| Formula | Case | Method | Remark | Result |
|---|---|---|---|---|
| OH-terminated amorphous HfO2 (6.7 OH nm⁻²) | reaction [C4H10O3P]H* + Ru(EtCp)2 → [C4H10O3P]Ru(EtCp)* + EtCpH (Ru(EtCp)2 = bis(ethylcyclopentadienyl)ruthenium) at a full inhibitor layer of butylphosphonic acid (bound by BuPO3H2 + OH* → PC4H10O3* + H2O; 3.3 per nm²), 1.19 nm² supercell, gas pressure 10 Pa | transition-state theory on r2SCAN+rVV10 | not checked against measurements; from a constrained structure, not a true saddle; one patch of a glass that a learned potential made; with estimated vibrations | Arrhenius activation energy of the surface reaction starting from the adsorbed state at 250 °C 2.72 eV; log10 A (s⁻¹), reaction from the adsorbed state, 250 °C 12.5; log10 of the rate constant from the adsorbed state in s⁻¹ at 250 °C -13.7; log10 k_r (reverse reaction, k_r in s⁻¹) at 250 °C 3.0; log10 of the reaction probability at 250 °C -25.4 |
| bare TiN(100) slab | reaction [C4H3S]* + Ru(tmm)(CO)3 → [C4H3S]Ru(tmm)(CO)2* + CO (Ru(tmm)(CO)3 = tricarbonyl(trimethylenemethane)ruthenium) at a full inhibitor layer of thiophene (bound by thiophene → C4H3S* + ½ H2; 3.9 per nm²), less one molecule per cell,, 1.78 nm² supercell, gas pressure 10 Pa | transition-state theory on rev-vdW-DF2//r2SCAN+rVV10 | not checked against measurements; an unconfirmed saddle; with estimated vibrations | Arrhenius activation energy of the surface reaction starting from the adsorbed state at 250 °C 2.05 eV; log10 of the rate constant from the adsorbed state in s⁻¹ at 250 °C -6.7; log10 of the reaction probability at 250 °C -15.2 |
| OH-terminated amorphous Al2O3 (7.2 OH nm⁻²) | reaction [C6H6N]* + MoO2Br2 → Br* + [C6H6N]MoO2Br at a full inhibitor layer of aniline (bound by aniline + OH* → C6H6N* + H2O; 4.5 per nm²), 1.11 nm² supercell, gas pressure 10 Pa | transition-state theory on optB88-vdW//r2SCAN+rVV10 | not checked against measurements; from a constrained structure, not a true saddle; one patch of a glass that a learned potential made; the slab has a lower form; the top may be a constrained point on the way into the layer; with estimated vibrations | Arrhenius activation energy of the surface reaction starting from the adsorbed state at 400 °C 1.64 eV; log10 of the rate constant from the adsorbed state in s⁻¹ at 400 °C -0.1; log10 of the reaction probability at 400 °C -15.2 |
| Ru(0001), with a quarter layer of O in hcp hollows (2×2) | reaction MoF6 → MoF5* + F*, 1.01 nm² cell, gas at 10 Pa | transition-state theory on optB88-vdW//r2SCAN+rVV10 | r2SCAN+rVV10 missed its lab check on sticking probabilities | Arrhenius activation energy of the surface reaction starting from the adsorbed state at 250 °C 0.05 eV; log10 of the rate constant from the adsorbed state in s⁻¹ at 250 °C 11.9; log₁₀ of the forward reaction rate per surface site (s⁻¹) at 250 °C, back reaction ignored 4.2 |
| bare W(110) | reaction Ru(EtCp)2 → C14H17Ru* + H* (by C-H scission; Ru(EtCp)2 = bis(ethylcyclopentadienyl)ruthenium) at a full inhibitor layer of acetylacetone (enol) (bound by Hacac → C5H7O2* + ½ H2; 2.7 per nm²), 1.48 nm² cell, gas at 10 Pa | transition-state theory on optB88-vdW//r2SCAN+rVV10 | not checked against measurements; an unconfirmed saddle; with estimated vibrations | Arrhenius activation energy of the surface reaction starting from the adsorbed state at 250 °C 1.80 eV; log10 of the rate constant from the adsorbed state in s⁻¹ at 250 °C -4.7; log10 k_r (reverse reaction, k_r in s⁻¹) at 250 °C 9.3; log10 of the reaction probability at 250 °C -14.8 |
| OH-terminated amorphous SiO2 (4.1 OH nm⁻²) | reaction O-[C3H9Si]* + WF6 → O-WF5* + [C3H9Si]F at a full inhibitor layer of (dimethylamino)trimethylsilane (bound by SiMe3(NMe2) + H* → SiC3H9* + C2H7N; 2.8 per nm²), 1.45 nm² supercell, gas pressure 10 Pa | transition-state theory on ωB97M-V//r2SCAN+rVV10 | not checked against measurements; one patch of a glass that a learned potential made; the slab has a lower form; with estimated vibrations | Arrhenius activation energy of the surface reaction starting from the adsorbed state at 400 °C 1.38 eV; log10 of the rate constant from the adsorbed state in s⁻¹ at 400 °C 0.3; log10 k_r (reverse reaction, k_r in s⁻¹) at 400 °C 1.4; log10 of the reaction probability at 400 °C -13.8 |
| amorphous Si3N4 film surface with NH2 and NH site densities of 4.3 and 4.3 nm⁻², respectively | reaction Mo(cht)(CO)3 → Mo(cht)(CO)2* + CO (Mo(cht)(CO)3 = tricarbonyl(cycloheptatriene)molybdenum) at a full inhibitor layer of butanal (bound by butanal → C4H8O*; 0.9 per nm²), 1.16 nm² supercell, gas pressure 10 Pa | transition-state theory on r2SCAN+rVV10 | not checked against measurements; an unconfirmed saddle; its edge-sharing tetrahedra may be unusually reactive; one patch of a glass that a learned potential made; the slab has a lower form; with estimated vibrations | Arrhenius activation energy of the surface reaction starting from the adsorbed state at 250 °C 1.38 eV; log10 A (s⁻¹), reaction from the adsorbed state, 250 °C 12.5; log10 of the rate constant from the adsorbed state in s⁻¹ at 250 °C -0.7; log10 k_r (reverse reaction, k_r in s⁻¹) at 250 °C 6.3; log10 of the reaction probability at 250 °C -10.9 |